Simulation summary

Crystal	Symmetry	Functional	Result
tetragonal Rb2ZnGeTe4	I-42m, tetragonal	PBEsol	elastic constant C13 8.14 GPa; elastic constant C33 52.25 GPa; elastic constant C44 6.87 GPa; ν (Hill average) 0.285; longitudinal sound speed in the polycrystalline material 2.488 km/s; transverse acoustic velocity vT in polycrystalline form 1.363 km/s
trigonal TlAl3P4	P3m1, trigonal	LDA	elastic constant C13 41.56 GPa; elastic constant C33 166.0 GPa; elastic constant C44 33.09 GPa; ν (Hill average) 0.281; longitudinal sound speed in the polycrystalline material 5.844 km/s; transverse acoustic velocity vT in polycrystalline form 3.224 km/s
SrGe2S3	P-3m1	PBEsol	elastic constant C13 47.63 GPa; elastic constant C33 107.5 GPa; elastic constant C44 59.13 GPa; ν (Hill average) 0.237; longitudinal sound speed in the polycrystalline material 5.346 km/s; transverse acoustic velocity vT in polycrystalline form 3.140 km/s
tetragonal CsRbHgO2	I4mm, tetragonal	PBEsol	elastic constant C13 22.82 GPa; elastic constant C33 64.18 GPa; elastic constant C44 8.20 GPa; ν (Hill average) 0.325; longitudinal sound speed in the polycrystalline material 2.614 km/s; transverse acoustic velocity vT in polycrystalline form 1.331 km/s
rhombohedral TlMnF6	R-3, rhombohedral	PBEsol	elastic constant C13 6.21 GPa; elastic constant C33 34.53 GPa; elastic constant C44 24.81 GPa; ν (Hill average) -0.189; longitudinal sound speed in the polycrystalline material 1.918 km/s; transverse acoustic velocity vT in polycrystalline form 1.460 km/s
tetragonal AlPS4	I-4, tetragonal	LDA	elastic constant C13 33.17 GPa; elastic constant C33 51.89 GPa; elastic constant C44 35.81 GPa; ν (Hill average) 0.254; longitudinal sound speed in the polycrystalline material 4.849 km/s; transverse acoustic velocity vT in polycrystalline form 2.787 km/s
tetragonal Ru3Zn	P4/mmm, tetragonal	HSE06	elastic constant C13 212.4 GPa; elastic constant C33 268.8 GPa; elastic constant C44 163.9 GPa; ν (Hill average) 0.301; longitudinal sound speed in the polycrystalline material 5.934 km/s; transverse acoustic velocity vT in polycrystalline form 3.163 km/s
tetragonal CuGa3P2S2	P-4m2, tetragonal	SG4	elastic constant C13 67.62 GPa; elastic constant C33 121.8 GPa; elastic constant C44 54.11 GPa; ν (Hill average) 0.290; longitudinal sound speed in the polycrystalline material 5.745 km/s; transverse acoustic velocity vT in polycrystalline form 3.122 km/s
trigonal SrCd2F6	P-31m, trigonal	vdW-DF-cx	elastic constant C13 62.70 GPa; elastic constant C33 57.01 GPa; elastic constant C44 28.97 GPa; ν (Hill average) 0.379; longitudinal sound speed in the polycrystalline material 4.265 km/s; transverse acoustic velocity vT in polycrystalline form 1.881 km/s
BaCuZnAl	R3m	PBEsol	elastic constant C13 17.23 GPa; elastic constant C33 79.34 GPa; elastic constant C44 9.89 GPa; free-carrier plasma energy averaged over all directions 4.494 eV; in-plane Drude plasma frequency 4.997 eV; bare c-axis plasma frequency ωp,c 3.265 eV
tetragonal RbMgTlF4	I4mm, tetragonal	PBEsol	elastic constant C13 24.10 GPa; elastic constant C33 56.26 GPa; elastic constant C44 8.07 GPa; ν (Hill average) 0.325; longitudinal sound speed in the polycrystalline material 3.350 km/s; transverse acoustic velocity vT in polycrystalline form 1.705 km/s
Sr2PtAu	P4/mmm	HSE06	elastic constant C13 28.93 GPa; elastic constant C33 74.18 GPa; elastic constant C44 20.70 GPa; ν (Hill average) 0.294; longitudinal sound speed in the polycrystalline material 2.889 km/s; transverse acoustic velocity vT in polycrystalline form 1.559 km/s
tetragonal Fr2CdH4	I4/mmm, tetragonal	PBEsol	elastic constant C13 8.05 GPa; elastic constant C33 26.17 GPa; elastic constant C44 6.28 GPa; ν (Hill average) 0.235; longitudinal sound speed in the polycrystalline material 2.149 km/s; transverse acoustic velocity vT in polycrystalline form 1.264 km/s
Hf2Sn	I4/mmm	r2SCAN	elastic constant C13 80.83 GPa; elastic constant C33 196.1 GPa; elastic constant C44 93.69 GPa; ν (Hill average) 0.311
hexagonal CuAg	P-6m2, hexagonal	PBEsol	elastic constant C13 93.37 GPa; elastic constant C33 224.6 GPa; elastic constant C44 39.39 GPa; ν (Hill average) 0.359; longitudinal sound speed in the polycrystalline material 4.368 km/s; transverse acoustic velocity vT in polycrystalline form 2.046 km/s
tetragonal MgPt2In	I4/mmm, tetragonal	HSE06	elastic constant C13 128.6 GPa; elastic constant C33 220.2 GPa; elastic constant C44 78.99 GPa; ν (Hill average) 0.314; longitudinal sound speed in the polycrystalline material 4.238 km/s; transverse acoustic velocity vT in polycrystalline form 2.207 km/s
hexagonal SrHOI	P63mc, hexagonal	PBEsol	elastic constant C13 16.28 GPa; elastic constant C33 63.57 GPa; elastic constant C44 7.96 GPa; ν (Hill average) 0.324; longitudinal sound speed in the polycrystalline material 3.435 km/s; transverse acoustic velocity vT in polycrystalline form 1.754 km/s
tetragonal Cs3KTe2	P-4m2, tetragonal	PBEsol	elastic constant C13 8.22 GPa; elastic constant C33 18.91 GPa; elastic constant C44 3.77 GPa; ν (Hill average) 0.336; longitudinal sound speed in the polycrystalline material 2.233 km/s; transverse acoustic velocity vT in polycrystalline form 1.109 km/s
Mg2HgZnSe4	P-4m2	BEEF-vdW	elastic constant C13 37.31 GPa; elastic constant C33 56.83 GPa; elastic constant C44 21.93 GPa; ν (Hill average) 0.335; longitudinal sound speed in the polycrystalline material 3.713 km/s; transverse acoustic velocity vT in polycrystalline form 1.850 km/s
trigonal SnSc4Se7	P-3m1, trigonal	LDA	elastic constant C13 17.06 GPa; elastic constant C33 52.54 GPa; elastic constant C44 11.89 GPa; ν (Hill average) 0.269
rhombohedral Mg2YN	R-3m, rhombohedral	HSE06	elastic constant C13 19.20 GPa; elastic constant C33 85.29 GPa; elastic constant C44 13.19 GPa; ν (Hill average) 0.315; longitudinal sound speed in the polycrystalline material 5.183 km/s; transverse acoustic velocity vT in polycrystalline form 2.691 km/s
AlAsSiSe	P3m1	LDA	elastic constant C13 14.26 GPa; elastic constant C33 25.77 GPa; elastic constant C44 8.17 GPa; ν (Hill average) 0.253
LiZn2ScO4	I-42m	HSE06	elastic constant C13 95.36 GPa; elastic constant C33 146.0 GPa; elastic constant C44 57.47 GPa; ν (Hill average) 0.346
rhombohedral CdSc4P4S	R3m, rhombohedral	PBEsol	elastic constant C13 56.79 GPa; elastic constant C33 85.03 GPa; elastic constant C44 7.33 GPa; ν (Hill average) 0.435; longitudinal sound speed in the polycrystalline material 5.103 km/s; transverse acoustic velocity vT in polycrystalline form 1.728 km/s